Simulation summary

## AuAl2 (space group #225), Au interstitial (Au(i))
GGA-PBEsol results
remark: the same calculation in r2SCAN missed its lab check on diffusion in compounds
migration energy barrier: 1.37 eV
Q (formation plus migration), stoichiometric crystal at 300 °C: 2.62 eV

## MoP (space group #187), Cu diffusing by the vacancy mechanism, on P's site, paired with a vacancy of P
PBEsol on r2SCAN geometries results
remark: not checked against measurements; activation energies built on it missed their lab check
E_m in the (001) plane: 1.91 eV
E_m (3D), upper bound: 4.47 eV
highest saddle-point energy for solute jumps, relative to the most stable solute–vacancy pair: 1.20 eV

## W (space group Im-3m), Ag migration by the vacancy mechanism, on W's site, paired with a vacancy of W
PBEsol on r2SCAN geometries results
remark: not checked against measurements
migration energy for three-dimensional diffusion: 1.81 eV
highest saddle-point energy for solute jumps, relative to the most stable solute–vacancy pair: 0.61 eV
solute–vacancy binding energy (positive = attractive): 0.59 eV

## diffusion of the Al vacancy along the coincidence interface of Al3Sc(111) with Ru(0001), matched at 3:13 surface cells, rotated by 16.1°, Ru strained by 2.7% and 2.7%
GGA-PBEsol results
remark: the same calculation in r2SCAN missed its lab check; an idealized interface
barrier height for diffusive migration along [10-1]: 0.59 eV
barrier height for diffusive migration along [-12-1]: 0.59 eV
lowest activation energy for migration along the boundary minus that in the bulk: -0.40 eV
migration barrier in the easiest direction minus the bulk's, plus the segregation energy: -0.41 eV

## MgO (space group Fm-3m), Zn migration by the interstitial mechanism, path: the lowest for long-range travel, charge +2
GGA-PBEsol results
remark: not checked against measurements
migration energy barrier: 0.79 eV
ΔV_m (> 0 if the migration barrier rises under compression): 0.6 Å³
rate of change of the diffusion barrier with equibiaxial tensile strain in the (001) plane, lowest value over orientations: -255 meV/%
maximum ∂E_m/∂ε_biax over orientations, (001) plane, tensile strain positive: 116 meV/%
minimum strain derivative of the migration barrier over orientations, uniaxial stress along [110] (tensile strain positive): -150 meV/%
highest change in migration barrier per unit tensile strain over all orientations, uniaxial stress along [110]: 55 meV/%

## Ti surface vacancy on Mn5Si3-structured Ti5Si3(10-10) with mixed Si–Ti termination, ideal cut, lowest-energy termination
RPBE results
remark: the same calculation in r2SCAN missed its lab check on pure metals' adatoms; uses lower magnetic states in which it wasn't relaxed
E_m∥, migration barrier in the [001] direction: 0.72 eV
Arrhenius activation energy for diffusion (formation + migration) in direction [001], stoichiometric material at 300 °C: 2.15 eV

## cubic diamond (C), Al hopping between interstitial positions, path: the lowest for long-range travel, charge +3
r²SCAN results
migration energy barrier: 1.88 eV

## Pt2Al3 (space group #164), Al interstitial (Al(i))
RPBE results
remark: the same calculation in r2SCAN missed its lab check on diffusion in compounds
basal-plane migration energy: 0.93 eV
sum of defect formation energy and basal-plane migration barrier, stoichiometric crystal at 300 °C: 2.29 eV
migration energy along the c axis: 0.55 eV
activation enthalpy for diffusion parallel to c, ΔH_f + ΔH_m, at stoichiometry and 300 °C: 1.91 eV

## α-Al2O3 (space group R-3c), S migration by the vacancy mechanism, path: the lowest for long-range travel, on O's site, paired with a vacancy of O, charge +2
GGA-PBEsol results
remark: not checked against measurements
migration energy barrier: 2.28 eV

## diffusion of the B interstitial or interstitialcy along the Σ9 (221)[1-10] symmetric tilt grain boundary in diamond-cubic Si, charge 0
DD-PBE0 results
remark: not checked against measurements
barrier height for diffusive migration along [1-10]: 1.24 eV
barrier height for diffusive migration along [11-4]: 1.45 eV

## TiN (space group #225), Li diffusing by the vacancy mechanism, on Ti's site, paired with a vacancy of Ti
optB86b-vdW on r2SCAN geometries results
remark: not checked against measurements; activation energies built on it missed their lab check
migration energy for three-dimensional diffusion: 3.35 eV
highest saddle-point energy for solute jumps, relative to the most stable solute–vacancy pair: 1.73 eV

## Al3Lu (space group #221), Lu-site vacancy (V(Lu))
r²SCAN results
remark: this method missed its lab check on diffusion in compounds; a lower path may exist
migration energy barrier: 4.04 eV
Q (formation plus migration), stoichiometric crystal at 300 °C: 5.35 eV

## V vacancy on Al/V-terminated D022 Al3V(112), ideal cut
GGA-PBEsol results
remark: the same calculation in r2SCAN missed its lab check on pure metals' adatoms; a lower path may exist; uses lower magnetic states in which it wasn't relaxed; this ideal face wouldn't be stable in equilibrium
E_m∥, migration barrier in the [11-1] direction: 4.45 eV

## TaC (space group #225), Co diffusing by the vacancy mechanism, on Ta's site, paired with a vacancy of Ta
r²SCAN results
remark: not checked against measurements; activation energies built on it missed their lab check
migration energy for three-dimensional diffusion: 4.18 eV
highest saddle-point energy for solute jumps, relative to the most stable solute–vacancy pair: 1.30 eV

## OsSi (space group #221), Si-site vacancy (V(Si))
GGA-PBEsol results
remark: the same calculation in r2SCAN missed its lab check on diffusion in compounds
migration energy barrier: 2.12 eV
Q (formation plus migration), stoichiometric crystal at 300 °C: 3.31 eV

## c-BN, Ru hopping between interstitial positions, path: the lowest for long-range travel, charge +2
GGA-PBEsol results
remark: not checked against measurements
migration energy barrier: 3.41 eV
ΔV_m (> 0 if the migration barrier rises under compression): -1.6 Å³
rate of change of the diffusion barrier with equibiaxial tensile strain in the (001) plane, lowest value over orientations: -44 meV/%
maximum ∂E_m/∂ε_biax over orientations, (001) plane, tensile strain positive: 122 meV/%
minimum strain derivative of the migration barrier over orientations, uniaxial stress along [110] (tensile strain positive): -66 meV/%
highest change in migration barrier per unit tensile strain over all orientations, uniaxial stress along [110]: 101 meV/%

## NiSi (space group #62), Sn hopping between interstitial positions, axes b < a < c
PBEsol on r2SCAN geometries results
remark: not checked against measurements
energy barrier for migration parallel to [010]: 1.63 eV
migration energy for three-dimensional diffusion: 2.23 eV
E_sol of Sn at the highest saddle point (μ_Sn = E_bulk): 5.85 eV

## adsorbed atomic Cu on the Al-terminated surface of (11-1)-oriented C2/m CuAl, top atoms shifted to the lowest form found in the cut's own cell, cell with β = 125°
RPBE results
remark: the same calculation in r2SCAN missed its lab check on pure metals' adatoms; another, rearranged cut of this plane is lower; this form of the face wouldn't be stable in equilibrium
E_m∥, migration barrier in the [1-10] direction: 0.85 eV
Arrhenius activation energy for diffusion (formation + migration) in direction [1-10], stoichiometric material at 300 °C: 1.13 eV
activation energy for migration across [1-10]: 0.88 eV
total activation energy of diffusion (E_form + E_mig), direction perpendicular to [1-10], stoichiometric crystal at 300 °C: 1.16 eV

## Mo3Al (space group #223), Al_Mo-V_Mo pair
GGA-PBEsol results
remark: the same calculation in r2SCAN missed its lab check on diffusion in compounds
migration energy barrier: 3.33 eV
Q (formation plus migration), stoichiometric crystal at 300 °C: 7.21 eV
activation energy for migration, measured from the lowest-lying metastable configuration on the path: 2.83 eV

## Ta4N3 (space group #139), Ru hopping between interstitial positions, an ordered alloy
optB86b-vdW on r2SCAN geometries results
remark: not checked against measurements; a lower path may be missing
E_m in the (001) plane: 2.95 eV
migration energy for three-dimensional diffusion: 3.62 eV
E_sol of Ru at the highest saddle point (μ_Ru = E_bulk): 8.70 eV

## Ta (space group #229), F hopping between interstitial positions, path: the lowest for long-range travel
RPBE results
migration energy barrier: 0.40 eV

## ZrB2 (space group P6/mmm), Ru migration by the interstitial mechanism
RPBE on r2SCAN geometries results
remark: not checked against measurements
E_m in the (001) plane: 2.41 eV
migration energy for three-dimensional diffusion: 2.84 eV
true interstitial energy above the ground-state configuration on a host lattice site: 1.79 eV
migration barrier for purely interstitial diffusion, without occupying a host lattice site: 0.62 eV

## Cu adatom on Al-terminated θ-CuAl2(110), top atoms shifted to the lowest form found in the cut's own cell
GGA-PBEsol results
remark: the same calculation in r2SCAN missed its lab check on pure metals' adatoms
E_m∥, migration barrier in the [1-11] direction: 0.60 eV
Arrhenius activation energy for diffusion (formation + migration) in direction [1-11], stoichiometric material at 300 °C: 1.13 eV
activation energy for migration across [1-11]: 0.68 eV
total activation energy of diffusion (E_form + E_mig), direction perpendicular to [1-11], stoichiometric crystal at 300 °C: 1.21 eV
diffusion barrier across [1-11] measured from the lowest-energy metastable state on the pathway: 0.64 eV

## diffusion of the Si self-interstitial along the (011) twin boundary in C54 TiSi2, with a the shortest axis and c the longest
GGA-PBEsol results
remark: not checked against measurements
barrier height for diffusive migration along [100]: 0.72 eV
barrier height for diffusive migration along [01-1]: 0.42 eV
lowest activation energy for migration along the boundary minus that in the bulk: 0.33 eV
migration barrier in the easiest direction minus the bulk's, plus the segregation energy: -1.08 eV

## AlN, vacancy-assisted diffusion of substitutional Zn on Al sites, path: the lowest for long-range travel within one plane, charge -4
r²SCAN results
remark: the pair may not be bound; not checked against measurements
migration energy barrier: 2.38 eV

## diffusion of the interstitial C along the Σ5 (310)[001] symmetric tilt grain boundary in L12 Al3Sc
RPBE results
remark: not checked against measurements
barrier height for diffusive migration along [001]: 1.18 eV
barrier height for diffusive migration along [1-30]: 1.75 eV
lowest activation energy for migration along the boundary minus that in the bulk: -0.57 eV
migration barrier in the easiest direction minus the bulk's, plus the segregation energy: -1.32 eV

## the Si adatom on Si-terminated W5Si3-type W5Si3(100), ideal cut, lowest-energy termination
RPBE results
remark: the same calculation in r2SCAN missed its lab check on pure metals' adatoms; a lower path may exist; may include the magnetism of the slab's underside; uses lower magnetic states in which it wasn't relaxed
activation energy for migration across [001]: 1.00 eV
total activation energy of diffusion (E_form + E_mig), direction perpendicular to [001], stoichiometric crystal at 300 °C: 1.61 eV

## diffusion of the Co vacancy along the coincidence interface of B20 CoSi(001) with Ti-terminated TiN(111), matched at 6:15 surface cells, rotated by 0°, TiN strained by 1.5% and -2.4%
RPBE results
remark: the same calculation in r2SCAN missed its lab check; an idealized interface; not relaxed in its magnetic state; the interface was relaxed in a higher electronic state
barrier height for diffusive migration along [100]: 2.49 eV
barrier height for diffusive migration along [010]: 2.49 eV

## β-Ga2O3 (space group #12), Ti hopping between interstitial positions, path: the lowest for long-range travel along one line, charge +4
r²SCAN results
remark: not checked against measurements
migration energy barrier: 0.82 eV

## zinc-blende GaAs (space group F-43m), Al migration by the interstitial mechanism, path: the lowest for long-range travel, charge +3
GGA-PBEsol results
migration energy barrier: 0.83 eV

## Zr adatom on the Si/Zr-terminated (111) surface of CrB-type ZrSi, ideal cut, lowest-energy termination
RPBE results
remark: the same calculation in r2SCAN missed its lab check on pure metals' adatoms; uses lower magnetic states in which it wasn't relaxed; the path runs obliquely to this direction
E_m∥, migration barrier in the [1-10] direction: 0.86 eV
Arrhenius activation energy for diffusion (formation + migration) in direction [1-10], stoichiometric material at 300 °C: 3.41 eV
activation energy for migration across [1-10]: 0.86 eV
total activation energy of diffusion (E_form + E_mig), direction perpendicular to [1-10], stoichiometric crystal at 300 °C: 3.41 eV

## InP, vacancy-assisted diffusion of substitutional N on P sites, path: the lowest for long-range travel, charge +1
r²SCAN results
migration energy barrier: 2.53 eV